AlSrSi2 [P-3m1], at the lattice parameters of LaAlSi2
functional: MS2
remark: doubtful
density of states within about 0.2 eV of the Fermi level: 0.195 states/eV per atom

Pb2AlTaO6 [Fm-3m]
functional: GAM
remark: without LO-TO splitting
top optical phonon: 763 cm⁻¹

NbAlO4 [P2/c]
functional: r²SCAN
static permittivity: 22.0
observed: NbAlO4 (C2/m): static permittivity 12 (ceramic, at microwave frequency)

InScLa2O6 [R-3]
functional: CAM-B3LYP
computed band gap: 9.23 eV

CuCd2Ti6 [Fmmm]
functional: r²SCAN+SOC
density of states within about 0.2 eV of the Fermi level: 0.733 states/eV per atom

Ru2TiCN2 [Cm], at the lattice parameters of TiMo2CN2
functional: HSEsol
computed band gap: 0.00 eV

zinc blende CdSe [F-43m], +3% [110] uniaxial strain, lateral dimensions fixed
functional: HSE06
computed smallest direct gap: 1.352 eV
energy relative to the unstrained cell: 6.026 meV/atom
uniaxial stress, positive in tension: 2.213 GPa
observed: unstrained CdSe (zincblende, F-43m): band gap 1.7 eV (300 K)

Ag2Au [C2/m], biaxially strained by -2.25% in the (001) plane
functional: r²SCAN
volume: 17.1 Å³ per atom